Computed values

Within LAK on r2SCAN geometries, an O atom (bonded to 1 In and 2 Zn at 1.87 to 2.06 Å) in amorphous InGaZnO4 (a-InGaZnO4) (defect-free, melt-quenched sample 8) (remark: such values missed their lab check; a learned potential made the glass) is found to have a quadrupole coupling C_Q of ¹⁷O of 4.73 MHz.

the gas-phase reaction CH3NHCH2CH2N(CH3)CH3 → CH3N(CH3)CHCH2 + CH3NH2 was studied in transition-state theory on CCSD(T)//PBE0-D3(BJ) with Lindemann falloff (remark: the same calculation in ωB97M-V missed its lab check on main-group rates), where its log10 of the rate constant in s⁻¹ (300 °C, in 100 Pa of N2) equals -11.5.

an O vacancy near the (1-100)-oriented 4H-SiC/SiO2 interface (within a-SiO2, 4.6 Å beyond interface 2, first shell of 2 Si) was studied in TASK (remark: one site in one model; not converged with the cell's size; the same calculation in HSE06 missed its lab check), where its effective correlation energy U (charge +1) equals 1.00 eV.

Within r2SCAN+rVV10, Yb-doped polar orthorhombic ZrO2 (Pca2₁) with Yb on 12.5% of cation sites and charge-compensating vacancies on 3.12% of O sites (zero external stress, random alloy modelled by one Zr28Yb4O62 SQS) (remark: linear only in small fields) is found to have a mean static permittivity (at fixed strain) of 30.7, a static permittivity along the long axis a (at fixed strain) of 23.2, a static permittivity along b (at fixed strain) of 26.8 and a static permittivity along the polar axis c (at fixed strain) of 42.0.

Within transition-state theory on rev-vdW-DF2//r2SCAN+rVV10 (no better than guessing on published processes), the initial uptake of bis(tert-butylimido)bis(dimethylamido)molybdenum after the inhibitor pyridine (100 Pa; a layer with a one-molecule gap in each cell wherever it stays) on adsorbate-free TiN(100) paired with non-crystalline Al2O3 bearing 7.2 OH per square nanometre (precursor pressure of 10 Pa) (remark: this method missed its lab check on sticking probabilities; first steps on ideal surfaces, not a film's selectivity; one patch of a glass that a learned potential made; the limits are for a further step that takes 1 s or no time; the slab has a lower form; this approach missed its lab check on selectivity; uptake on TiN(100) is rough) is found to have a lower limit of log10 of the uptake rate on TiN(100) over that on Al2O3 (150 °C) of -31.2, a lower limit of log10 of the uptake rate on TiN(100) over that on Al2O3 (250 °C) of -29.5, a lower limit of log10 of the uptake rate on TiN(100) over that on Al2O3 (350 °C) of -26.9, a upper limit of log10 of the uptake rate on TiN(100) over that on Al2O3 (150 °C) of -21.1, a upper limit of log10 of the uptake rate on TiN(100) over that on Al2O3 (250 °C) of -17.7 and a upper limit of log10 of the uptake rate on TiN(100) over that on Al2O3 (350 °C) of -15.2.

Within ωB97M-V//ωB97X-D3(BJ), the dissociation of rearranged RhI2⁺ into RhI and I⁺ in the gas phase (remark: not checked against measurements; includes a large, rough spin-orbit shift) is found to have a dissociation energy at 0 K of 3.48 eV.

Within HSE06 on r2SCAN+rVV10 geometries, the rock-salt phase of AlN containing 4.17 at.% Hf (cation basis) and 4.17 at.% C (anion basis) (zero external stress, random alloy modelled by one Al46Hf2C2N46 SQS) (remark: not checked against measurements) is found to have a highest filled level relative to the wurtzite phase's (aligned at the anions) of 0.68 eV and a lowest empty level relative to the wurtzite phase's (aligned at the anions) of 0.23 eV.

Within RPBE on rescaled r2SCAN geometries, a free-standing 0.44 nm diameter [111] nanowire of intermetallic IrAl in Pm-3m (Al3Ir3 per period, 6 atoms in total) (remark: this method missed its lab check on elements' work functions) is found to have a work function of 4.63 eV.